Within harmonic transition-state theory on rev-vdW-DF2, the reaction Mo(NH3)I2* → Mo(NH2)I2* + H* on Mo/N-terminated β-Mo2N(001) (remark: this method missed its lab check on barriers; the barrier may be too low, as DFT didn't follow the whole path) is found to have a log10 k_f(200 °C) in s⁻¹ of 3.9, a log10 k_f(300 °C) in s⁻¹ of 5.5 and a log10 k_f(400 °C) in s⁻¹ of 6.6.